Calculated properties

Li2ZrO3 (space group C2/m), O vacancy by the study of a defect (r2SCAN, against HSE06's band edges) → mid-gap formation energy of an O vacancy at the oxygen-poor limit -0.97 eV
monoclinic Mg$_{2}$O$_{4}$Ti (space group #13), point defect $\mathrm{Va_{O}}$ by the study of a defect (r2SCAN, against HSE06's band edges) → mid-gap formation energy of an O vacancy at the oxygen-poor limit -0.74 eV
orthorhombic Ac$_{2}$O$_{5}$Ti (space group #33), point defect $\mathrm{Va_{O}}$ by the study of a defect (r2SCAN, against HSE06's band edges) → mid-gap formation energy of an O vacancy at the oxygen-poor limit -2.90 eV
orthorhombic Li$_{4}$O$_{4}$Si (space group #63), point defect $\mathrm{Va_{O}}$ by the study of a defect (r2SCAN, against HSE06's band edges) → mid-gap formation energy of an O vacancy at the oxygen-poor limit 1.28 eV
cubic AlBa$_{2}$O$_{6}$Ta (space group #225), point defect $\mathrm{Va_{O}}$ by the study of a defect (r2SCAN, against HSE06's band edges) → mid-gap formation energy of an O vacancy at the oxygen-poor limit -0.29 eV
Y2HfO5 (space group Pnma), O vacancy by the study of a defect (r2SCAN, against HSE06's band edges) → mid-gap formation energy of an O vacancy at the oxygen-poor limit -2.35 eV
triclinic Mg$_{2}$O$_{12}$Zr$_{5}$ (space group #2), point defect $\mathrm{Va_{O}}$ by the study of a defect (r2SCAN, against HSE06's band edges) → mid-gap formation energy of an O vacancy at the oxygen-poor limit -1.93 eV
Li10Zn21Ga6TeO38 (space group P3), O vacancy by the study of a defect (r2SCAN, against HSE06's band edges) → mid-gap formation energy of an O vacancy at the oxygen-poor limit 0.43 eV
monoclinic AlO$_{3}$Sc (space group #12), point defect $\mathrm{Va_{O}}$ by the study of a defect (r2SCAN, against HSE06's band edges) → mid-gap formation energy of an O vacancy at the oxygen-poor limit 0.72 eV
rhombohedral AlO$_{3}$Pr, point defect $\mathrm{Va_{O}}$ by the study of a defect (r2SCAN, against HSE06's band edges) → mid-gap formation energy of an O vacancy at the oxygen-poor limit -0.82 eV
monoclinic In$_{21}$Li$_{17}$O$_{40}$ (space group #8), point defect $\mathrm{Va_{O}}$ by the study of a defect (r2SCAN, against HSE06's band edges) → mid-gap formation energy of an O vacancy at the oxygen-poor limit -0.70 eV
Cs5Rb10Cu15SbO4(AsO4)9 (space group Cm), O vacancy by the study of a defect (r2SCAN, against HSE06's band edges) → mid-gap formation energy of an O vacancy at the oxygen-poor limit -0.44 eV
orthorhombic HfO$_{4}$Zr (space group #65), point defect $\mathrm{Va_{O}}$ by the study of a defect (r2SCAN, against HSE06's band edges) → mid-gap formation energy of an O vacancy at the oxygen-poor limit -0.42 eV
tetragonal BLiO$_{4}$Zn$_{2}$ (space group #121), point defect $\mathrm{Va_{O}}$ by the study of a defect (r2SCAN, against HSE06's band edges) → mid-gap formation energy of an O vacancy at the oxygen-poor limit 1.31 eV
orthorhombic Ac$_{3}$AlO$_{6}$ (space group #36), point defect $\mathrm{Va_{O}}$ by the study of a defect (r2SCAN, against HSE06's band edges) → mid-gap formation energy of an O vacancy at the oxygen-poor limit -1.34 eV